Within r2SCAN+rVV10, Cd2TeSe [P3m1] is found to have a mean on-site interatomic force constant (IFC) for Cd of 82 N/m, a mean on-site interatomic force constant (IFC) for Te of 113 N/m and a mean on-site interatomic force constant (IFC) for Se of 103 N/m. SrCaAl4O8 [Imm2] was studied in r²SCAN, where its mean on-site interatomic force constant (IFC) for Sr equals 71 N/m, its mean on-site interatomic force constant (IFC) for Ca equals 125 N/m, its mean on-site interatomic force constant (IFC) for Al equals 479 N/m and its mean on-site interatomic force constant (IFC) for O equals 275 N/m. F7 Sb1 Sr1 [P-1, #2] was studied in r²SCAN, where its mean on-site interatomic force constant (IFC) for Sr equals 112 N/m, its mean on-site interatomic force constant (IFC) for Sb equals 825 N/m and its mean on-site interatomic force constant (IFC) for F equals 150 N/m. Within r2SCAN+rVV10, NH4Al(CO3)(OH)2 [Pnma] is found to have a mean on-site interatomic force constant (IFC) for N of 996 N/m, a mean on-site interatomic force constant (IFC) for H of 255 N/m, a mean on-site interatomic force constant (IFC) for Al of 352 N/m, a mean on-site interatomic force constant (IFC) for C of 915 N/m and a mean on-site interatomic force constant (IFC) for O of 426 N/m. Ca4 Mn2 O7 [Cmce, #64] was studied in r2SCAN+U, where its mean on-site interatomic force constant (IFC) for Ca equals 128 N/m, its mean on-site interatomic force constant (IFC) for Mn equals 378 N/m and its mean on-site interatomic force constant (IFC) for O equals 175 N/m. Within r²SCAN, F3 P1 S4 Sn3 [R3, #146] is found to have a mean on-site interatomic force constant (IFC) for Sn of 121 N/m, a mean on-site interatomic force constant (IFC) for P of 360 N/m, a mean on-site interatomic force constant (IFC) for S of 140 N/m and a mean on-site interatomic force constant (IFC) for F of 77 N/m. O13 Sr2 Ti6 [C2/m, #12] was studied in r2SCAN+U, where its mean on-site interatomic force constant (IFC) for Sr equals 62 N/m, its mean on-site interatomic force constant (IFC) for Ti equals 350 N/m and its mean on-site interatomic force constant (IFC) for O equals 196 N/m. Within r2SCAN+U+rVV10, F6 Ni1 Sn2 [P-3, #147] is found to have a mean on-site interatomic force constant (IFC) for Ni of 217 N/m, a mean on-site interatomic force constant (IFC) for Sn of 106 N/m and a mean on-site interatomic force constant (IFC) for F of 83 N/m. Ag2 O4 P1 [I4/mmm, #139] was studied in r²SCAN, where its mean on-site interatomic force constant (IFC) for Ag equals 107 N/m, its mean on-site interatomic force constant (IFC) for P equals 842 N/m and its mean on-site interatomic force constant (IFC) for O equals 291 N/m. Mn1 O4 Sn1 [I-4m2, #119] was studied in r2SCAN+U, where its mean on-site interatomic force constant (IFC) for Mn equals 356 N/m, its mean on-site interatomic force constant (IFC) for Sn equals 460 N/m and its mean on-site interatomic force constant (IFC) for O equals 232 N/m. Within r²SCAN, Ge3 Ir1 Sr1 [I4mm, #107] is found to have a mean on-site interatomic force constant (IFC) for Sr of 76 N/m, a mean on-site interatomic force constant (IFC) for Ir of 217 N/m and a mean on-site interatomic force constant (IFC) for Ge of 113 N/m. Within r2SCAN+rVV10, ordered Ba0.2Ca0.8Se [C2/m, #12] is found to have a mean on-site interatomic force constant (IFC) for Ba of 96 N/m, a mean on-site interatomic force constant (IFC) for Ca of 72 N/m and a mean on-site interatomic force constant (IFC) for Se of 80 N/m. Fe1 Ga3 La4 O12 [P-1, #2] was studied in r2SCAN+U, where its mean on-site interatomic force constant (IFC) for La equals 182 N/m, its mean on-site interatomic force constant (IFC) for Fe equals 260 N/m, its mean on-site interatomic force constant (IFC) for Ga equals 269 N/m and its mean on-site interatomic force constant (IFC) for O equals 168 N/m. Within r²SCAN, Te1 Zr2 [Pnma, #62] is found to have a mean on-site interatomic force constant (IFC) for Zr of 132 N/m and a mean on-site interatomic force constant (IFC) for Te of 168 N/m. Within r2SCAN+U, Fe2 O5 Sr3 [Immm, #71] is found to have a mean on-site interatomic force constant (IFC) for Sr of 122 N/m, a mean on-site interatomic force constant (IFC) for Fe of 192 N/m and a mean on-site interatomic force constant (IFC) for O of 129 N/m. Within r²SCAN, PdRhF6 [R-3] is found to have a mean on-site interatomic force constant (IFC) for Pd of 369 N/m, a mean on-site interatomic force constant (IFC) for Rh of 585 N/m and a mean on-site interatomic force constant (IFC) for F of 138 N/m. U2SiO8·2H2O [Fddd] was studied in r²SCAN, where its mean on-site interatomic force constant (IFC) for U equals 754 N/m, its mean on-site interatomic force constant (IFC) for H equals 273 N/m, its mean on-site interatomic force constant (IFC) for Si equals 688 N/m and its mean on-site interatomic force constant (IFC) for O equals 328 N/m. Within r²SCAN, F6 Pd1 Rb2 [Fm-3m, #225] is found to have a mean on-site interatomic force constant (IFC) for Rb of 33 N/m, a mean on-site interatomic force constant (IFC) for Pd of 820 N/m and a mean on-site interatomic force constant (IFC) for F of 137 N/m. Au2 V1 [Immm, #71] was studied in r²SCAN, where its mean on-site interatomic force constant (IFC) for V equals 119 N/m and its mean on-site interatomic force constant (IFC) for Au equals 126 N/m. Within r²SCAN, Au2 O16 S4 Sr1 [Fddd, #70] is found to have a mean on-site interatomic force constant (IFC) for Sr of 105 N/m, a mean on-site interatomic force constant (IFC) for Au of 469 N/m, a mean on-site interatomic force constant (IFC) for S of 1196 N/m and a mean on-site interatomic force constant (IFC) for O of 377 N/m. Co1 O3 Tb1 [Pnma, #62] was studied in r2SCAN+U, where its mean on-site interatomic force constant (IFC) for Tb equals 245 N/m, its mean on-site interatomic force constant (IFC) for Co equals 427 N/m and its mean on-site interatomic force constant (IFC) for O equals 225 N/m. Al1 Ca1 Li1 N2 [P2_1/c, #14] was studied in r²SCAN, where its mean on-site interatomic force constant (IFC) for Li equals 92 N/m, its mean on-site interatomic force constant (IFC) for Ca equals 147 N/m, its mean on-site interatomic force constant (IFC) for Al equals 327 N/m and its mean on-site interatomic force constant (IFC) for N equals 216 N/m. fairfieldite (Ca2Mn(PO4)2·2H2O) was studied in r2SCAN+U, where its mean on-site interatomic force constant (IFC) for Ca equals 124 N/m, its mean on-site interatomic force constant (IFC) for Mn equals 137 N/m, its mean on-site interatomic force constant (IFC) for H equals 233 N/m, its mean on-site interatomic force constant (IFC) for P equals 1007 N/m and its mean on-site interatomic force constant (IFC) for O equals 363 N/m. clinopyroxene ZnSiO3 [C2/c, #15] was studied in r²SCAN, where its mean on-site interatomic force constant (IFC) for Zn equals 174 N/m, its mean on-site interatomic force constant (IFC) for Si equals 733 N/m and its mean on-site interatomic force constant (IFC) for O equals 331 N/m. K1 Sb2 [C2/m, #12] was studied in r2SCAN+rVV10, where its mean on-site interatomic force constant (IFC) for K equals 24 N/m and its mean on-site interatomic force constant (IFC) for Sb equals 86 N/m. Within r2SCAN+rVV10, CuIn3Sb2Te2 [P-4m2] is found to have a mean on-site interatomic force constant (IFC) for Cu of 55 N/m, a mean on-site interatomic force constant (IFC) for In of 113 N/m, a mean on-site interatomic force constant (IFC) for Sb of 137 N/m and a mean on-site interatomic force constant (IFC) for Te of 111 N/m. Within r²SCAN, Ag1 Ga1 La2 S5 [Cmc2_1, #36] is found to have a mean on-site interatomic force constant (IFC) for Ag of 37 N/m, a mean on-site interatomic force constant (IFC) for La of 107 N/m, a mean on-site interatomic force constant (IFC) for Ga of 159 N/m and a mean on-site interatomic force constant (IFC) for S of 105 N/m. Co1 Ge1 Ni1 O4 [Imma, #74] was studied in r2SCAN+U, where its mean on-site interatomic force constant (IFC) for Ni equals 211 N/m, its mean on-site interatomic force constant (IFC) for Co equals 202 N/m, its mean on-site interatomic force constant (IFC) for Ge equals 509 N/m and its mean on-site interatomic force constant (IFC) for O equals 237 N/m. Within r²SCAN, B6 Ba7 O18 Sn1 [R-3, #148] is found to have a mean on-site interatomic force constant (IFC) for Ba of 104 N/m, a mean on-site interatomic force constant (IFC) for Sn of 410 N/m, a mean on-site interatomic force constant (IFC) for B of 594 N/m and a mean on-site interatomic force constant (IFC) for O of 284 N/m. Ca1 O6 Y2 Zr1 [R3, #146] was studied in r²SCAN, where its mean on-site interatomic force constant (IFC) for Ca equals 150 N/m, its mean on-site interatomic force constant (IFC) for Y equals 239 N/m, its mean on-site interatomic force constant (IFC) for Zr equals 360 N/m and its mean on-site interatomic force constant (IFC) for O equals 168 N/m. high-temperature Ba3Y(BO3)3 was studied in r²SCAN, where its mean on-site interatomic force constant (IFC) for Ba equals 105 N/m, its mean on-site interatomic force constant (IFC) for Y equals 240 N/m, its mean on-site interatomic force constant (IFC) for B equals 601 N/m and its mean on-site interatomic force constant (IFC) for O equals 281 N/m. Within r²SCAN, Ba2TaO4 [I4/mmm] is found to have a mean on-site interatomic force constant (IFC) for Ba of 91 N/m, a mean on-site interatomic force constant (IFC) for Ta of 390 N/m and a mean on-site interatomic force constant (IFC) for O of 143 N/m.